- monoclinic HfO2 [P21/c], (Si_{Hf}–Sr_{Hf}) defect complex, in its lowest form at each charge: DD-r2SCAN (remark: not checked against measurements) relaxation volume (charge -2, Fermi level at the valence band top) 15.7 Å³, relaxation volume (charge -2, Fermi level at the conduction band bottom) 13.2 Å³, slope of the formation energy with tensile biaxial strain in the (001) plane (charge -2, Fermi level at the valence band top) -212 meV/%, slope of the formation energy with tensile strain under uniaxial stress along [100] (charge -2, Fermi level at the valence band top) -234 meV/%
- 4H-SiC, (N_{C}–N_{C}) defect complex, in its lowest form at each charge: HSE06 (remark: not checked against measurements) relaxation volume (charge 0) -0.7 Å³, slope of the formation energy with tensile biaxial strain in the (001) plane (charge 0) -64 meV/%, slope of the formation energy with tensile strain under uniaxial stress along [100] (charge 0, minimum over orientations) -62 meV/%, slope of the formation energy with tensile strain under uniaxial stress along [100] (charge 0, maximum over orientations) 49 meV/%
- C [Fd-3m], Zr on C's site, in its lowest form at each charge: DD-r2SCAN relaxation volume (charge -1, Fermi level at the valence band top) 16.6 Å³, relaxation volume (charge -1, Fermi level at the conduction band bottom) 15.7 Å³, slope of the formation energy with tensile biaxial strain in the (001) plane (charge -1, Fermi level at the valence band top, minimum over orientations) -908 meV/%, slope of the formation energy with tensile biaxial strain in the (001) plane (charge -1, Fermi level at the valence band top, maximum over orientations) -783 meV/%, slope of the formation energy with tensile strain under uniaxial stress along [110] (charge -1, Fermi level at the valence band top, minimum over orientations) -449 meV/%, slope of the formation energy with tensile strain under uniaxial stress along [110] (charge -1, Fermi level at the valence band top, maximum over orientations) -388 meV/%
- zincblende InP [F-43m], point defect Nb_{In}, in its lowest form at each charge: HSE06 relaxation volume (charge +1, Fermi level at the valence band top) -2.7 Å³, relaxation volume (charge +1, Fermi level at the conduction band bottom) 11.5 Å³, slope of the formation energy with tensile biaxial strain in the (001) plane (charge +1, Fermi level at the valence band top, minimum over orientations) 4 meV/%, slope of the formation energy with tensile biaxial strain in the (001) plane (charge +1, Fermi level at the valence band top, maximum over orientations) 24 meV/%, slope of the formation energy with tensile strain under uniaxial stress along [110] (charge +1, Fermi level at the valence band top, minimum over orientations) 2 meV/%, slope of the formation energy with tensile strain under uniaxial stress along [110] (charge +1, Fermi level at the valence band top, maximum over orientations) 12 meV/%
- alpha-Al2O3 [R-3c], (C_{O}–Mg_{Al}) defect complex, in its lowest form at each charge: HSE06 (remark: not checked against measurements) relaxation volume (charge +1, Fermi level at the valence band top) 8.4 Å³, relaxation volume (charge +1, Fermi level at the conduction band bottom) 16.7 Å³, slope of the formation energy with tensile biaxial strain in the (001) plane (charge +1, Fermi level at the valence band top) -219 meV/%, slope of the formation energy with tensile strain under uniaxial stress along [100] (charge +1, Fermi level at the valence band top, minimum over orientations) -179 meV/%, slope of the formation energy with tensile strain under uniaxial stress along [100] (charge +1, Fermi level at the valence band top, maximum over orientations) -24 meV/%
- diamond cubic Si, (Au_{Si}–S_{Si}) defect complex, in its lowest form at each charge: r2SCAN relaxation volume (charge -1, Fermi level at the valence band top) 2.0 Å³, relaxation volume (charge -1, Fermi level at the conduction band bottom) 4.9 Å³, slope of the formation energy with tensile biaxial strain in the (001) plane (charge -1, Fermi level at the valence band top) -16 meV/%, slope of the formation energy with tensile strain under uniaxial stress along [110] (charge -1, Fermi level at the valence band top, minimum over orientations) -10 meV/%, slope of the formation energy with tensile strain under uniaxial stress along [110] (charge -1, Fermi level at the valence band top, maximum over orientations) -4 meV/%
- wurtzite AlN, (Be_{Al}–Hf_{Al}) defect complex, in its lowest form at each charge: r2SCAN (remark: not checked against measurements) relaxation volume (charge -1, Fermi level at the valence band top) 4.9 Å³, relaxation volume (charge -1, Fermi level at the conduction band bottom) -1.8 Å³, slope of the formation energy with tensile biaxial strain in the (001) plane (charge -1, Fermi level at the valence band top) -243 meV/%, slope of the formation energy with tensile strain under uniaxial stress along [100] (charge -1, Fermi level at the valence band top, minimum over orientations) -96 meV/%, slope of the formation energy with tensile strain under uniaxial stress along [100] (charge -1, Fermi level at the valence band top, maximum over orientations) -82 meV/%
- hexagonal GaN, (Sn_{Ga}–F_{i}) defect complex, in its lowest form at each charge: HSE06 (remark: not checked against measurements) relaxation volume (charge 0) 13.9 Å³, slope of the formation energy with tensile biaxial strain in the (001) plane (charge 0) -273 meV/%, slope of the formation energy with tensile strain under uniaxial stress along [100] (charge 0, minimum over orientations) -97 meV/%, slope of the formation energy with tensile strain under uniaxial stress along [100] (charge 0, maximum over orientations) -84 meV/%